[r2SCAN+rVV10 shifted to the HSE06 gap] ordered Cs2Rb0.5Na0.5Sb (P-6m2, No. 187): refractive index at 589 nm (E ⊥ c) = 3.15, nc(589 nm) = 3.22
[r2SCAN+rVV10] CdAgCl6 (P-1, No. 2): mh* (19° from c*) = 4.1 m_0, hole effective mass at 19° from the b axis = 8.0 m_0
[DFT (r2SCAN)] In2SnSiP4 (Fmm2), 119Sn Mössbauer spectrum: Sn isomer shift δ (vs. CaSnO3 or SnO2) = 2.95 mm/s, Sn quadrupole splitting = 0.49 mm/s, electric field gradient (EFG) Vzz at tin nuclei = -5.94 ×10²¹ V/m², electric field gradient asymmetry η at the tin nucleus = 0.11
[DFT (r2SCAN)] Bi12O16F5 (P-1): m* of holes at 2° from the a-axis = 10 m_0, hole effective mass at 15° from the b axis = 33 m_0
[DFT (r2SCAN)] IrNi3Y3 (Cmcm, No. 63): bandgap calculated with spin–orbit coupling (SOC) = 0.00 eV
[DFT (r2SCAN)] Al4IrYGe2 (R-3m, No. 166): L* = 80, color coordinate a* = -2, b* coordinate in CIELAB colour space = 6, chroma (C*ab) = 6
[r2SCAN+U] Ba2La2NiTe2O12 (R-3): Pugh's ductility index (B/G) = 1.93, longitudinal sound velocity = 5.21 km/s, transverse sound velocity = 2.88 km/s, average speed of sound = 3.21 km/s, T_Debye = 400 K, minimum lattice thermal conductivity = 1.1 W m-1 K-1
[r2SCAN+U] Mn2K2Si3O9 (Pc, No. 7): mean Bader effective charge QB of K = 0.87 e, mean Bader effective charge QB of Mn = 1.55 e, mean Bader effective charge QB of Si = 3.32 e, mean Bader effective charge QB of O = -1.64 e